DFT results

formula; symmetry; case; theory; remark; surface formation energy [J/m²]
Y3Ag2Al(10-10) surface; P-3m1, #164; slab thickness = 8.7 Å; rev-vdW-DF2; doubtful: it includes the strain energy of another functional's geometry; 1.25
Co3Cu2Al2(11-20) surface; R3m, #160; slab thickness = 6.5 Å; N12; doubtful: it includes the strain energy of another functional's geometry; 1.78
VW(110) surface; Fd-3m, #227; slab thickness = 8.7 Å; PBEsol; -; 3.18
Sr4CaO5; I4/m; (001) surface, 5.1 Å film; N12-SX; doubtful: it includes the strain energy of another functional's geometry; 0.53
Pt2Zn4AlSi(11-20) surface; P-6m2, #187; slab thickness = 10.4 Å; PBEsol; -; 1.35
Rh3Ni(100) surface; I4/mmm, #139; slab thickness = 7.4 Å; r2SCAN; doubtful; 2.56
HfNb2Sn; P21/m; (100) surface, 4.2 Å film; PBEsol; -; 2.01
ScZn2(10-10) surface; P6_3/mmc, #194; slab thickness = 4.5 Å; r2SCAN; -; 1.37
chalcopyrite GaAlAs2; I-42d; (110) surface, 14.0 Å film; mBEEF; doubtful: it includes the strain energy of another functional's geometry; 0.77
Hg2Zn3Se2Te3; R3m; (11-20) surface, 8.6 Å film; PBEsol+U; doubtful: it includes the strain energy of another functional's geometry; 0.27
TaAs(10-10) surface; P6_3/mmc, #194; slab thickness = 11.6 Å; r2SCAN+SOC; doubtful: it includes the strain energy of another functional's geometry; 1.57
ScAgSe2(001) surface; P2_12_12_1, #19; slab thickness = 13.1 Å; HSE12s; doubtful: it includes the strain energy of another functional's geometry; 0.45